When a (110)-oriented surface of RuIrZnSn [No. 99] (4.4 Å film) is calculated with PBE, the WF is 4.37 eV.